Calculations on the (110) surface of MgZrNi4 in F-43m (no spin) with r2SCAN yield a surface energy of 2.16 J/m2.
With r2SCAN, we obtain for monoclinic CsRbSc4Hf4N10 in P2/m, #10 a K0 of 161 GPa.
Calculations on triclinic Sr2Pb5Cu2S8 in P-1, #2 with r2SCAN yield an electronic part of the relative permittivity at the r²SCAN level of 9.87.
Calculations on tetragonal V2Re in I4/mmm, #139 with LDA yield a ΔHf of -0.34 eV atom⁻¹.
With r2SCAN, we obtain for monoclinic LiLa3SnTe3 in P2_1/m, #11 a modulus of rigidity (G) of 18 GPa and an E of 46 GPa.
With HSE06, we obtain for orthorhombic InAl3P4 in Pmc2_1, #26 a theoretical VBM–CBM gap of 2.47 eV.
With HSEsol, we obtain for monoclinic Ba16Al8SnSb7S39Cl in Cm, #8 a theoretical band gap including spin-orbit coupling of 1.96 eV, a mass per unit volume of 4.09 g/cm3 and a decomposition energy ΔEd (compound minus competing phases) of 15 meV/atom.
Calculations on monoclinic Hf7Nb42Ge23 in Pm, #6 with r2SCAN yield a decomposition energy ΔEd (compound minus competing phases) of 26 meV/atom and a DOS(EF) of 0.38 per eV per atom.